Simulation summary

AgCuHgSiS₄ in I4̄ by r²SCAN (remark: doubtful) → directionally averaged hole effective mass (harmonic mean) 0.440 m_e